DFT results

LDA run on monoclinic Ag2SnSb [P2_1/m, monoclinic] finished: density of states within about 0.4 eV of the Fermi energy = 0.370 states/eV per atom